First-principles data

According to harmonic transition-state theory on RPBE//rev-vdW-DF2, CH₃CHNCH₃* dissociation to CH₃CNCH₃* + H* on the CoSi₂(110) surface exposing both Co and Si has a log10 of the forward rate constant in s⁻¹ at 200 °C of 10.7, a log10 of the forward rate constant in s⁻¹ at 300 °C of 11.1, a log10 of the forward rate constant in s⁻¹ at 400 °C of 11.3, a common logarithm of the rate constant of the back reaction in s⁻¹ per site, at 300 °C and unit coverages of 9.0 and a log10 of the reactive sticking probability at 300 °C of -2.2.
At the optB88-vdW//rev-vdW-DF2 level, the reaction Hf(NH3)CpCl3* → Hf(NH3)CpCl2* + Cl* on Hf/N-terminated HfN(100) (remark: the same calculation in rev-vdW-DF2 missed its lab check; an adsorbate's ring lies on the surface, and has nearly left its metal) shows an activation energy from the adsorbed reactant of 0.61 eV.
According to r2SCAN, an In atom (bonded to 6 O; 3.97 Å from the defect) at an O vacancy with one H 3.4 Å away (charge -1; as H on metal; the missing O was bonded to 2 In, 1 Ga and 1 Zn; the metals nearest to the vacant site are In at 1.5 Å, In at 1.8 Å, In at 2.6 Å, In at 2.8 Å and Ga at 3.4 Å) in amorphous oxide with a metal composition of In:Ga:Zn = 2:3:1 (remark: such values missed their lab check, which had only other elements; a learned potential made the glass; metals trap two of the electrons, and in HSE06 such forms are almost never as stable as charge +1) has an indium-115 quadrupolar coupling C_Q of 234 MHz and a quadrupolar asymmetry parameter ηQ of 0.80.
At the r2SCAN-D4//ωB97X-D3(BJ) level, the gas-phase ligand-exchange reaction TiHI₃ + SiH₄ → TiH₂I₂ + SiH₃I (remark: not checked against measurements) shows a reaction enthalpy ΔHr (298 K) of 125.3 kJ/mol.
According to r2SCAN on r2SCAN+rVV10 geometries, a surface O atom (bonded to 2 Hf, and to C of the adsorbate; level with the adsorbate-free surface's top heavy atom) beside intact adsorbed acetone on clean monoclinic HfO₂(1̄11) surface (θ = 0.76 nm⁻²) (remark: a bond of the surface opens) has a Bader effective charge of oxygen in the ground state of -1.24 e and a Q_Bader of O (final state, incl. core-hole charge) of -0.75 e.
At the RPBE-D3(0) on r2SCAN+rVV10 geometries level, one Br atom on free-standing monolayer 1H-MoS2 with one S vacancy in the upper face (remark: r2SCAN+rVV10 missed the one such barrier measured; bonds of the sheet break open; partly strain, at r2SCAN+rVV10's lattice constant) shows a transition-state energy for permeation relative to the free atom of 5.61 eV, a saddle-point energy for passage through the sheet, referenced to ½ Br₂ of 6.72 eV and a transmission transition-state energy referenced to the adsorbed atom on the undefected layer of 6.33 eV.
According to LAK with a full core hole on r2SCAN geometries, an O atom (neighbours Zn at 1.90 Å (which has 4 O), Zn at 1.95 Å (4 O), Zn at 1.97 Å (4 O), Zn at 2.05 Å (4 O)) in amorphous In-Zn oxide (In:Zn = 1:3) (defect-free, quenched sample 7, 1 eV broadening, energy scale calibrated to ZnO's measured peak) (remark: such values missed their lab check; a learned potential made the glass) has an O K-edge absorption onset at a cross section of 0.25 Mb of 532.08 eV, an O K-edge XAS intensity-weighted average energy (IWAE, 528–548 eV) of 538.70 eV, an energy position of peak 1 of 2 in the O K-edge X-ray absorption near-edge structure of 535.6 eV and an O K-edge NEXAFS peak energy (2nd peak out of 2) of 540.5 eV.
According to HSE06, V_C near the interface of SiO₂ on polar 4H-SiC surfaces (interface model 3) (3.8 Å from the SiO₂/4H-SiC(0001) interface (Si face, interface 1), on the SiC side, site bonded to 4 Si) (remark: one site in one model; this method missed its lab check) has an ε(+2/+1) − E_VBM, 4H-SiC of 1.26 eV, an ε(+2/+1) relative to the conduction band minimum of 4H-SiC, measured downward of 1.87 eV, an ε(+2/+1) − E_VBM, a-SiO₂ of 3.73 eV, a (+2/+1) charge transition level below the CBM of amorphous SiO₂ of 3.74 eV, an ε(+1/0) − E_VBM, 4H-SiC of 1.41 eV and an ε(+1/0) relative to the conduction band minimum of 4H-SiC, measured downward of 1.72 eV.